Computed values

Formula; Symmetry; System; measured; Method; Remark; Result
titanium dioxide (TiO₂); Fd3̄m, no. 227; ε_biax = +3% in the (001) plane; "unstrained TiO2 (anatase, I41/amd): refractive index 2.55 (powder); unstrained TiO2 (rutile, P42/mnm): electronic permittivity 7 (single crystal, direction not clearly stated), size of the birefringence 0.287 (visible)"; GGA-PBEsol; -; "lowest optical phonon at the zone centre (negative if imaginary) 64.71 cm⁻¹; mean electronic relative permittivity 3.234; long-wavelength refractive index (mean over directions) 1.798; birefringence (extraordinary less ordinary index) -0.073"
BiSbO4; I41/a; -; -; PET-OMAD-S (machine-learned potential); -; lowest optical phonon at the zone centre (negative if imaginary) 58.44 cm⁻¹
Si3 Sn1; Fmm2, no. 42; ε_biax = -0.75% in the (010) plane; -; SevenNet-l3i5 (machine-learned potential); -; lowest optical phonon at the zone centre (negative if imaginary) 133.6 cm⁻¹
Na1 Re1 S4; I4₁/amd, no. 141; -; -; SevenNet-0 (machine-learned potential); doubtful: it relaxed to a cell whose proportions differ from the given one's by over 8%; lowest optical phonon at the zone centre (negative if imaginary) -75.02 cm⁻¹
bismuth thiophosphate (BiPS₄); I4̄, no. 82; -; -; GGA-PBEsol; -; lowest optical phonon at the zone centre (negative if imaginary) 42.49 cm⁻¹
Ag1 Cu1 O1; Cmme, no. 67; at 5 GPa; -; GGA-PBEsol; -; lowest optical phonon at the zone centre (negative if imaginary) 19.02 cm⁻¹
Ag2 Bi1 In1 Sb2; R3m, no. 160; -; -; PET-OMat-S (machine-learned potential); -; lowest optical phonon at the zone centre (negative if imaginary) 21.57 cm⁻¹
Ag5 Cu1 Sn2; Pmm2, no. 25; -; -; PET-OMat-S (machine-learned potential); -; lowest optical phonon at the zone centre (negative if imaginary) 31.60 cm⁻¹
Au2 In1 Pd1; P4/mmm, no. 123; ε_biax = -1% in the (001) plane; -; GGA-PBEsol; -; lowest optical phonon at the zone centre (negative if imaginary) 73.49 cm⁻¹
Ba2 O6 Sn1 Ti1; Fm3̄m, no. 225; -; -; GGA-PBE; -; "lowest optical phonon at the zone centre (negative if imaginary) 118.7 cm⁻¹; mean electronic relative permittivity 5.356; long-wavelength refractive index (mean over directions) 2.314; birefringence (extraordinary less ordinary index) 0.000"
Ag3 Ga2 Zn3; Amm2, no. 38; -; -; MACE-MPA-0 (machine-learned potential); -; lowest optical phonon at the zone centre (negative if imaginary) 52.38 cm⁻¹
NaMgAs; P4/nmm; -2.4% biaxial strain in the (001) plane; -; PBE+D3(BJ); -; lowest optical phonon at the zone centre (negative if imaginary) 119.0 cm⁻¹